First-principles data

crystal, symmetry, system, theory, remark, mean density of states in a window of roughly ±0.4 eV centred on E_F [states/eV per atom]
C2MoSiTi2, "P3m1, #156", "neutral antisite Mo on the Ti sublattice (site 3 of 4), 48 atoms per supercell", DFT (LDA), -, 0.425
CuIr7, "Fm-3m, #225", "Cu-site Au, 1 of 4 replaced", TM, -, 1.194
TiAl3-type Pd3In, I4/mmm, "W substituting for Pd (site 2 of 2), 1 in 24", DFT-PBEsol, -, 0.545
Nb8Al, Fmmm, "Zr substituting for Nb (next to 2 Al and 12 Nb), 3.12% Zr", DFT-PBEsol, -, 1.071
CaCuO2, P4/mmm, -, LDA+U, -, 0.181
Mo3Sb, Pm-3n, -, HSE12s, -, 0.454
Al2Ti5Zn, "C2/m, #12", -, hybrid DFT (HSE06), -, 0.681
AgCuSb, "P4/nmm, #129", -, DFT (LDA), -, 0.313
C2Ge3Si3Sn2, "I-4m2, #119", "Si-site In (next to 4 C), 1 of 15 replaced", DFT-PBEsol, -, 0.111
CuSiZr, "Pnma, #62", -, hybrid DFT (HSE06), -, 0.326
tantalum disilicide (TaSi2), "P3212, #153", "Ta-site Ir, 1 of 9 replaced", SG4, -, 0.279
Ca2Ga3Pd4Sb, "P-4m2, #115", "neutral Pd vacancy (site 2 of 3), 30 atoms per supercell", r2SCAN+SOC, -, 0.410
Ag2AuPd5, "Pbam, #55", "neutral Ag vacancy, 32 atoms per supercell", MS-PBEl, -, 0.912
GaPd6Zr, "P4/mmm, #123", "Pd-site Ag (next to 2 Ga, 8 Pd and 2 Zr), 1 of 24 replaced", hybrid DFT (HSE06), doubtful, 0.171
Hf2RuSi2, "P4/mbm, #127", "neutral antisite Ru on the Si sublattice, 30 atoms per supercell", BLYP, -, 0.481
Na2LiAu3, P63/mmc, "Mg substituting for Na, 1 in 12", r2SCAN+SOC, -, 0.261